With r2SCAN, we obtain for ordered Si₁.₅Ge₀.₅C (space group Cmc2₁, No. 36) a volume of 13.2 Å³ per atom.
Calculations on Mg2ZnV2O8 (space group C2/m) with LDA yield a volume of 10.7 Å³ per atom.
With PBEsol, we obtain for SrNiS2O (space group Cmcm) a volume of 16.5 Å³ per atom.
Calculations on ordered Hf₀.₂₅Ti₀.₂₅Zr₀.₅S₂ (space group C2, No. 5) with MACE-MPA-0+D3(BJ) (machine-learned potential) yield a volume of 21.3 Å³ per atom.
Calculations on Co₂Pt₂Ni₃ (space group P1̄, No. 2) with MACE-MPA-0 (machine-learned potential) yield a volume of 12.5 Å³ per atom.
Calculations on K2CdGeSeS3 (space group Cm) with PET-OMat-S (machine-learned potential) yield a volume of 26.7 Å³ per atom.
Calculations on CsAlTe2 (space group I4/mcm) with HSE06 yield a volume of 38.2 Å³ per atom.
With PBEsol, we obtain for Ca₄MgTe₃S₂ (space group Imm2, No. 44) a volume of 26.8 Å³ per atom.